Computed values

| crystal | theory | remark | result | experiment |
|---|---|---|---|---|
| trigonal BaZnO2(01-12)/tetragonal AlGaAs2(100) [zincblende (110)] heterojunction | r2SCAN+rVV10 with HSE06 band edges | - | valence offset (film less substrate) -1.70 eV; conduction offset (film less substrate) 0.528 eV | - |
| cubic BeSe(110)/tetragonal CuGaS2(110) heterojunction | r2SCAN+rVV10 with HSE06 band edges | - | valence offset (film less substrate) -0.475 eV; conduction offset (film less substrate) 0.677 eV | - |
| Ni(111)/WO3(001) | r2SCAN+rVV10 | this method failed a lab check: a work of adhesion's change between two substrates | work of separation 0.960 J/m²; work of adhesion (at most twice the metal's surface energy) 0.956 J/m²; contact angle 128 degrees | - |
| Si/Si1−xGex (x = 0.5) heterojunction, (001) orientation, at the in-plane lattice constant of Si0.75Ge0.25 | HSE06 with spin–orbit coupling | - | electron barrier from the first layer into the second 0.338 eV; hole barrier from the first layer into the second -0.397 eV; theoretical first layer's gap 0.961 eV; theoretical second layer's gap 0.902 eV | the interface of Si with Si0.5Ge0.5: conduction band offset = 130 meV (Si0.5Ge0.5's edge is the higher, film, strained, on Si0.75Ge0.25 buffer, error 60 meV, in situ x-ray photoemission), valence band offset = 360 meV (Si0.5Ge0.5's edge is the higher, film, strained, on unstrained Si (y = 0), error 60 meV, in situ x-ray photoemission) |